Crystal; System; Theory; Bond order between ruthenium and coordinated OH⁻ from Wiberg analysis; Lowest Ru–O(H2O) WBI; Ru–H₂O Wiberg bond order (highest value)
[Ru(OH)(H2O)5]2+ (solvent: water); octahedral, spin multiplicity 2; ωB97M-V/SMD//B3LYP-D4 with no outer waters; 0.81; 0.28; 0.36